Q: What does r2SCAN+rVV10 give for NH2 on unpassivated amorphous HfO2 (coverage 0.84 × 10¹⁴ cm⁻², molecular state) (remark: one small patch, and a learned potential made the glass)?
A: The shortest bond length between an N atom of the adsorbate and an Hf atom of the surface is 2.24 angstrom and the largest change in N–H bond distance upon adsorption is -0.012 angstrom.

Task: estimate the rev-vdW-DF2 result for adsorbed SiClN(CH3)2 on the silicon-terminated (210) surface of HfSi (indexed with b < c < a).
Answer: closest N(ads)–Hf(surf) contact 2.35 angstrom, minimum Si(ads)-Si(surf) bond distance 2.45 angstrom, closest Si(ads)–Hf(surf) contact 2.63 angstrom, d(C–N) in the adsorbate 1.49 angstrom, d(N–Si) in the adsorbate 1.85 angstrom and d(Si–Cl) in the adsorbate 2.12 angstrom